Simulation summary

Formula; Space group; Case; Method; Remark; Energy of the highest occupied state above the bulk valence band maximum, for a bulk band gap of 2.35 eV [eV]; Lowest unoccupied state above the bulk valence band maximum, for a bulk band gap of 2.35 eV [eV]
AlAs; F-43m; perfect screw dislocation, Burgers vector 1/2⟨110⟩, line along ⟨110⟩, core structure: shuffle set, in the middle of a six-membered ring, dipole array with cores 20 Å apart; dielectric-dependent r2SCAN hybrid on r2SCAN geometries; the same calculation in HSE06 missed its lab check; 0.26; 2.20